Simulation summary

tetragonal Sn2MnZnN4 (213) (#82); r2SCAN+rVV10; specific surface energy 1.51 J/m2
NbVSe8 (P422), (110) surface; r2SCAN; specific surface energy 0.00 J/m2
orthorhombic RuZr3O (011) (#63); r2SCAN; specific surface energy 1.92 J/m2
chalcopyrite InLiS2 (102); r2SCAN+rVV10; specific surface energy 0.73 J/m2
cubic Mn4VNb (211) (#216); r2SCAN; specific surface energy 2.17 J/m2
tetragonal Fe8NbZr3 (112) (#115); r2SCAN+rVV10; specific surface energy 2.81 J/m2
cubic LiH (110) (#216); r2SCAN; specific surface energy 0.50 J/m2
tetragonal InAuHg2Te4 (101) (#121); r2SCAN+rVV10 (remark: perhaps lowered by a distortion); specific surface energy 0.27 J/m2
barium monoferrite (Fe2BaS4), (100) face; r2SCAN; specific surface energy 0.24 J/m2
trigonal W3As4Se12 (0001) (#157); r2SCAN+rVV10 (remark: may be polar); specific surface energy 0.18 J/m2
Sb2As2Te3 (R-3m), (10-14) surface; r2SCAN+D4; specific surface energy 0.35 J/m2
monoclinic Ge3N4 (010) (#8); r2SCAN; specific surface energy 1.18 J/m2